First-principles data

r2SCAN+rVV10 gives the (20-1) surface of ReOF4 (C2/c) (ending in F over OF) a surface formation energy of 0.14 J/m^2.
r2SCAN+rVV10 predicts that the (110) surface of MgCd3Te4 (P-43m) (ending in Cd2Te2 over MgCdTe2, from the bulk band edges) has a VBM depth below vacuum of 5.75 eV.